Computed values

At the LAK on r²SCAN geometries level, an O atom (bonded to 2 In and 1 Ga; 3.86 Å from the defect) at an O vacancy (charge +2; the missing O was bonded to 4 In; nearest metals In at 2.2 Å, In at 2.4 Å, In at 2.5 Å, In at 2.5 Å and In at 3.0 Å) in amorphous In-Ga-Zn oxide (In:Ga:Zn = 3:2:1) (remark: such values missed their lab check; a learned potential made the glass) shows a ¹⁷O C_Q of 4.50 MHz.
At the r²SCAN+rVV10 level, the reaction O-H* + O-Ti(OiPr)3* → (O)2Ti(OiPr)2* + iPrOH (later ligand exchange; following O-H* + Ti(OiPr)4 → O-Ti(OiPr)3* + iPrOH; the grafted Ti is bonded to one O and one OH of the surface) on hydroxylated anatase TiO2(001) with 4.7 terminal OH/nm² (1.28 nm² surface cell) (remark: this method missed its lab check on barriers; the path ends above the lowest product, and the step's own rise may be far lower) shows an E_a,overall incl. desorption (largest energy increase from any state to a later one) of 1.53 eV.
At the HSE06-D3(BJ)//r²SCAN+rVV10 level, the etch step (*Ge)3GeBr + Br(g) → (*Ge)2GeBr2 + *Ge• (Br• breaking the Ge-Ge back bond) on Ge(111) with one H on each top Ge atom (1.25 nm² surface cell) (remark: not checked against measurements; its electronic state is in doubt; without the halogen atom's spin-orbit coupling) shows an energy of the product relative to the separated reactants of -0.59 eV.
At the DFT-r2SCAN level, a Ga atom (bonded to 5 O; 3.90 Å from the defect) at interstitial H (charge -1; as a hydroxyl; nearest metals Ga at 2.2 Å, Ga at 2.4 Å, In at 2.7 Å, In at 3.0 Å and Ga at 3.2 Å) in amorphous InGaO_x (In/Ga = 1/5) (remark: not checked against measurements; a learned potential made the glass; metals trap two of the electrons, and in HSE06 such forms are almost never as stable as charge +1; includes a lasting rearrangement of the glass; without the cell's charged background, about 0.2 eV higher per unit of positive charge; with the core hole its sign may differ) shows an initial-state chemical shift of the Ga 1s binding energy from its mean in the defect-free film of 0.04 eV and a Ga 1s binding energy shift without final-state effects, relative to the same atom in the absence of the defect of -0.04 eV.